Computed values

monoclinic HfO2 (space group P21/c), Zr on Hf's site next to interstitial H by HSE06 => metastable transition level above valence band (+1/0) 5.15 eV, metastable transition level below conduction band (+1/0) 0.54 eV, metastable transition level above valence band (0/-1) 2.89 eV, metastable transition level below conduction band (0/-1) 2.80 eV